Simulation summary

AlN, pair made of substitutional hafnium on the aluminum site and substitutional titanium on the aluminum site, charge 0, spin 1, about C1 symmetry, nucleus: Al with 4 N at 1.86 to 1.91 Å, 3.2 Å from the atom with the most spin
functional: r2SCAN on HSE06 geometries
remark: the isotropic part lacks core polarization
isotropic hyperfine parameter a for ²⁷Al: 10.6 MHz
²⁷Al dipolar hyperfine coupling b (A∥ = a_iso + 2b): 0.82 MHz